Formula, Symmetry, Case, Functional, Result
Ga6Sn, P4/nbm, "(101) surface, 11.8 Å film", DFT-PBEsol, computed E_gap 0.00 eV
Co3Al2B2, "Cmmm, no. 65", "(100)-oriented surface, thickness t = 7.3 Å", DFT-PBEsol, ⟨dNN⟩ 2.078 Å; smallest interatomic separation 1.774 Å